Simulation summary

Calculations on Y2Zr2N3 in #12 with r2SCAN yield an unscreened Drude plasma energy of 2.72 eV, a minimum Drude plasma frequency over polarization directions of 2.41 eV, a lowest plasmon energy of 12.99 eV, a solar absorptance of an opaque sample of 52 %, a daylight transmittance of a 10 nm film of 41 % and a spectral width of the hyperbolic regime of 0.00 eV.

Calculations on BiCuSe3 in #12 with r2SCAN+rVV10 yield an unscreened Drude plasma energy of 2.16 eV, a minimum Drude plasma frequency over polarization directions of 0.96 eV, a lowest plasmon energy of 17.64 eV, a solar absorptance of an opaque sample of 59 %, a daylight transmittance of a 10 nm film of 33 % and a spectral width of the hyperbolic regime of 0.48 eV.

Calculations on TaNb2Ge in #82 with r2SCAN yield an unscreened Drude plasma energy of 1.52 eV, a minimum Drude plasma frequency over polarization directions of 1.28 eV, a lowest plasmon energy of 20.29 eV, a solar absorptance of an opaque sample of 41 %, a daylight transmittance of a 10 nm film of 20 % and a spectral width of the hyperbolic regime of 0.00 eV.

Calculations on NbNi6Ga in P4/mmm with r2SCAN yield an unscreened Drude plasma energy of 2.35 eV, a minimum Drude plasma frequency over polarization directions of 2.19 eV, a lowest plasmon energy of 16.28 eV, a plasmonic FOM (−Re ε/Im ε) at 633 nm of 0.34, a solar absorptance of an opaque sample of 35 % and a daylight transmittance of a 10 nm film of 15 %.

Calculations on Sc8InS4 in #87 with r2SCAN yield an unscreened Drude plasma energy of 1.99 eV, a minimum Drude plasma frequency over polarization directions of 1.61 eV, a lowest plasmon energy of 16.70 eV, a solar absorptance of an opaque sample of 49 %, a daylight transmittance of a 10 nm film of 36 % and a spectral width of the hyperbolic regime of 0.00 eV.

Calculations on Pr2Bi in #139 with r2SCAN+rVV10 yield an unscreened Drude plasma energy of 2.96 eV, a minimum Drude plasma frequency over polarization directions of 1.89 eV, a lowest plasmon energy of 12.76 eV, a solar absorptance of an opaque sample of 52 %, a daylight transmittance of a 10 nm film of 31 % and a spectral width of the hyperbolic regime of 0.00 eV.

With r2SCAN, we obtain for Y2Pt4CuAs3 in P-4m2 an unscreened Drude plasma energy of 3.68 eV, a minimum Drude plasma frequency over polarization directions of 2.82 eV, a lowest plasmon energy of 14.66 eV, a solar absorptance of an opaque sample of 48 %, a daylight transmittance of a 10 nm film of 31 % and a spectral width of the hyperbolic regime of 0.00 eV.

Calculations on Cu2ZnMnS4 in #121 with r2SCAN yield an unscreened Drude plasma energy of 2.50 eV, a minimum Drude plasma frequency over polarization directions of 2.42 eV, a lowest plasmon energy of 1.71 eV, a width of the transparent window on the high-energy side of the plasmon of 0.67 eV, a solar absorptance of an opaque sample of 58 % and a daylight transmittance of a 10 nm film of 88 %.

With r2SCAN, we obtain for LaMgGa2 in #62 an unscreened Drude plasma energy of 3.35 eV, a minimum Drude plasma frequency over polarization directions of 2.46 eV, a lowest plasmon energy of 12.39 eV, a solar absorptance of an opaque sample of 47 %, a daylight transmittance of a 10 nm film of 23 % and a spectral width of the hyperbolic regime of 0.00 eV.

Calculations on Ti2WZn in #123 with r2SCAN yield an unscreened Drude plasma energy of 4.43 eV, a minimum Drude plasma frequency over polarization directions of 3.68 eV, a lowest plasmon energy of 15.48 eV, a solar absorptance of an opaque sample of 44 %, a daylight transmittance of a 10 nm film of 21 % and a spectral width of the hyperbolic regime of 0.00 eV.

Calculations on LaOsGe3 in #107 with r2SCAN yield an unscreened Drude plasma energy of 3.74 eV, a minimum Drude plasma frequency over polarization directions of 3.23 eV, a lowest plasmon energy of 15.87 eV, a solar absorptance of an opaque sample of 47 %, a daylight transmittance of a 10 nm film of 20 % and a spectral width of the hyperbolic regime of 0.00 eV.

With r2SCAN, we obtain for ScNi2Ge in #194 an unscreened Drude plasma energy of 4.62 eV, a minimum Drude plasma frequency over polarization directions of 2.82 eV, a lowest plasmon energy of 15.58 eV, a plasmonic FOM (−Re ε/Im ε) at 633 nm of 0.04, a solar absorptance of an opaque sample of 45 % and a daylight transmittance of a 10 nm film of 36 %.

With r2SCAN, we obtain for RhPd2Al3 in P-3m1 an unscreened Drude plasma energy of 6.80 eV, a lowest plasmon energy of 19.05 eV, a plasmonic FOM (−Re ε/Im ε) at 633 nm of 0.89, a solar absorptance of an opaque sample of 33 %, a daylight transmittance of a 10 nm film of 57 % and a spectral width of the hyperbolic regime of 0.00 eV.

With r2SCAN, we obtain for Y3Ni2Ga4 in #12 an unscreened Drude plasma energy of 2.99 eV, a minimum Drude plasma frequency over polarization directions of 2.55 eV, a lowest plasmon energy of 14.08 eV, a plasmonic FOM (−Re ε/Im ε) at 633 nm of 0.25, a solar absorptance of an opaque sample of 42 % and a daylight transmittance of a 10 nm film of 32 %.

With r2SCAN, we obtain for CaLaMgSn in F-43m an unscreened Drude plasma energy of 3.66 eV, a lowest plasmon energy of 11.35 eV, a solar absorptance of an opaque sample of 45 %, a daylight transmittance of a 10 nm film of 19 % and a mean interband ε″ (800–2500 nm) of 20.

Calculations on YNb6Sn6 in #191 with r2SCAN yield an unscreened Drude plasma energy of 2.30 eV, a minimum Drude plasma frequency over polarization directions of 2.01 eV, a lowest plasmon energy of 17.12 eV, a solar absorptance of an opaque sample of 45 %, a daylight transmittance of a 10 nm film of 26 % and a spectral width of the hyperbolic regime of 0.00 eV.

With r2SCAN, we obtain for Mg2IrBi in #123 an unscreened Drude plasma energy of 7.40 eV, a minimum Drude plasma frequency over polarization directions of 5.51 eV, a lowest plasmon energy of 12.66 eV, a plasmonic FOM (−Re ε/Im ε) at 633 nm of 0.71, a solar absorptance of an opaque sample of 28 % and a daylight transmittance of a 10 nm film of 29 %.

Calculations on Ni2Sn5 in #15 with r2SCAN yield an unscreened Drude plasma energy of 4.77 eV, a minimum Drude plasma frequency over polarization directions of 4.00 eV, a lowest plasmon energy of 14.47 eV, a plasmonic FOM (−Re ε/Im ε) at 633 nm of 0.39, a solar absorptance of an opaque sample of 30 % and a daylight transmittance of a 10 nm film of 13 %.

With r2SCAN, we obtain for YNiRhGe2 in #129 an unscreened Drude plasma energy of 4.04 eV, a minimum Drude plasma frequency over polarization directions of 2.56 eV, a lowest plasmon energy of 17.33 eV, a plasmonic FOM (−Re ε/Im ε) at 633 nm of 0.09, a solar absorptance of an opaque sample of 43 % and a daylight transmittance of a 10 nm film of 28 %.

Calculations on Ni2AuAl in Pmmn with r2SCAN yield an unscreened Drude plasma energy of 4.88 eV, a minimum Drude plasma frequency over polarization directions of 4.37 eV, a lowest plasmon energy of 15.21 eV, a plasmonic FOM (−Re ε/Im ε) at 633 nm of 0.22, a solar absorptance of an opaque sample of 39 % and a daylight transmittance of a 10 nm film of 28 %.

With r2SCAN, we obtain for Ba2PdSi3 in #69 an unscreened Drude plasma energy of 2.68 eV, a minimum Drude plasma frequency over polarization directions of 1.45 eV, a lowest plasmon energy of 11.50 eV, a solar absorptance of an opaque sample of 57 %, a daylight transmittance of a 10 nm film of 54 % and a spectral width of the hyperbolic regime of 0.00 eV.

With r2SCAN, we obtain for ScRh3 in I4/mmm an unscreened Drude plasma energy of 4.27 eV, a minimum Drude plasma frequency over polarization directions of 3.07 eV, a lowest plasmon energy of 9.78 eV, a plasmonic FOM (−Re ε/Im ε) at 633 nm of 0.27, a solar absorptance of an opaque sample of 32 % and a daylight transmittance of a 10 nm film of 16 %.

With r2SCAN, we obtain for LaNi2Zn3 in #191 an unscreened Drude plasma energy of 5.15 eV, a minimum Drude plasma frequency over polarization directions of 3.91 eV, a lowest plasmon energy of 12.21 eV, a plasmonic FOM (−Re ε/Im ε) at 633 nm of 0.31, a solar absorptance of an opaque sample of 36 % and a daylight transmittance of a 10 nm film of 31 %.

Calculations on Zr3PdAl3Ge2 in #189 with r2SCAN yield an unscreened Drude plasma energy of 2.59 eV, a minimum Drude plasma frequency over polarization directions of 2.14 eV, a lowest plasmon energy of 17.21 eV, a solar absorptance of an opaque sample of 46 %, a daylight transmittance of a 10 nm film of 23 % and a spectral width of the hyperbolic regime of 0.00 eV.

With r2SCAN, we obtain for MnAuZn2 in #139 an unscreened Drude plasma energy of 7.16 eV, a minimum Drude plasma frequency over polarization directions of 6.98 eV, a lowest plasmon energy of 12.18 eV, a plasmonic FOM (−Re ε/Im ε) at 633 nm of 0.47, a solar absorptance of an opaque sample of 35 % and a daylight transmittance of a 10 nm film of 35 %.

With r2SCAN, we obtain for Pt3Ga2 in P63/mmc an unscreened Drude plasma energy of 2.45 eV, a minimum Drude plasma frequency over polarization directions of 2.37 eV, a lowest plasmon energy of 13.18 eV, a solar absorptance of an opaque sample of 44 %, a daylight transmittance of a 10 nm film of 18 % and a spectral width of the hyperbolic regime of 0.00 eV.

Calculations on Pt2InSn in P-6m2 with r2SCAN yield an unscreened Drude plasma energy of 7.37 eV, a minimum Drude plasma frequency over polarization directions of 5.40 eV, a lowest plasmon energy of 12.48 eV, a plasmonic FOM (−Re ε/Im ε) at 633 nm of 0.91, a solar absorptance of an opaque sample of 34 % and a daylight transmittance of a 10 nm film of 42 %.

Calculations on Sr2Zn4Ge3Si in #115 with r2SCAN yield an unscreened Drude plasma energy of 4.94 eV, a minimum Drude plasma frequency over polarization directions of 1.68 eV, a lowest plasmon energy of 13.66 eV, a solar absorptance of an opaque sample of 45 %, a daylight transmittance of a 10 nm film of 21 % and a spectral width of the hyperbolic regime of 0.53 eV.

Calculations on TmCu2Si2 in #139 with r2SCAN yield an unscreened Drude plasma energy of 4.95 eV, a minimum Drude plasma frequency over polarization directions of 4.76 eV, a lowest plasmon energy of 17.11 eV, a solar absorptance of an opaque sample of 46 %, a daylight transmittance of a 10 nm film of 29 % and a spectral width of the hyperbolic regime of 0.00 eV.

With r2SCAN, we obtain for PdP3 in Im-3 an unscreened Drude plasma energy of 2.51 eV, a solar absorptance of an opaque sample of 49 %, a daylight transmittance of a 10 nm film of 17 % and a mean interband ε″ (800–2500 nm) of 21.

With r2SCAN, we obtain for Pt2GaSn in Pnma an unscreened Drude plasma energy of 5.60 eV, a minimum Drude plasma frequency over polarization directions of 5.13 eV, a lowest plasmon energy of 15.71 eV, a plasmonic FOM (−Re ε/Im ε) at 633 nm of 0.43, a solar absorptance of an opaque sample of 36 % and a daylight transmittance of a 10 nm film of 32 %.

With r2SCAN, we obtain for Sr2NiAuSn4 in #38 an unscreened Drude plasma energy of 4.29 eV, a minimum Drude plasma frequency over polarization directions of 3.26 eV, a lowest plasmon energy of 12.29 eV, a solar absorptance of an opaque sample of 46 %, a daylight transmittance of a 10 nm film of 30 % and a spectral width of the hyperbolic regime of 0.00 eV.